Calculated properties

the formation of 2 O* from surface-bound O2 on the (111) facet of Ir with CH2CHCH2 already adsorbed at an areal density of 1.9 nm⁻² (in-plane cell area 1.03 nm²) was studied in harmonic transition-state theory on rev-vdW-DF2 (remark: this method missed its lab check on clean surfaces' barriers), where its log10 of the rate constant of the forward reaction in s⁻¹ at 200 °C equals 12.2, its log10 of the rate constant of the forward reaction in s⁻¹ at 300 °C equals 12.4, its log10 of the rate constant of the forward reaction in s⁻¹ at 400 °C equals 12.5 and its lg(k_rev/s⁻¹) at 300 °C, site-normalised, unit coverages equals -6.5.
Within harmonic transition-state theory on RPBE//rev-vdW-DF2, the reaction Al(CH3CH(CH2)CH3)(acac)* → Al(CH3CH(CH2)CH3)* + acac* on Al-terminated RuAl(100) (acac: acetylacetonate) (remark: DFT didn't follow the whole path) is found to have a log10 of the rate constant of the forward reaction in s⁻¹ at 200 °C of -3.8, a log10 of the rate constant of the forward reaction in s⁻¹ at 300 °C of -0.5, a log10 of the rate constant of the forward reaction in s⁻¹ at 400 °C of 1.8 and a lg(k_rev/s⁻¹) at 300 °C, site-normalised, unit coverages of 12.6.
Within harmonic transition-state theory on rev-vdW-DF2, dissociation of adsorbed CH3NH2 into CH3NH* and H* on Si-terminated C54 TiSi2(111) (remark: this method missed its lab check on barriers) is found to have a log10 of the rate constant of the forward reaction in s⁻¹ at 200 °C of 5.8, a log10 of the rate constant of the forward reaction in s⁻¹ at 300 °C of 7.0, a log10 of the rate constant of the forward reaction in s⁻¹ at 400 °C of 7.9, a lg(k_rev/s⁻¹) at 300 °C, site-normalised, unit coverages of 2.9 and a common logarithm of the reaction probability per molecule striking the surface from the gas at 300 °C of -3.1.
acac transfer from adsorbed Al(acac)(CH3) to the Al/Ni-terminated NiAl(110) surface to leave adsorbed Al(CH3) (acac: acetylacetonate) was studied in harmonic transition-state theory on optB88-vdW//rev-vdW-DF2 (remark: the same calculation in rev-vdW-DF2 missed its lab check on barriers; DFT didn't follow the whole path), where its log10 of the rate constant of the forward reaction in s⁻¹ at 200 °C equals 2.3, its log10 of the rate constant of the forward reaction in s⁻¹ at 300 °C equals 4.1, its log10 of the rate constant of the forward reaction in s⁻¹ at 400 °C equals 5.4 and its lg(k_rev/s⁻¹) at 300 °C, site-normalised, unit coverages equals 10.7.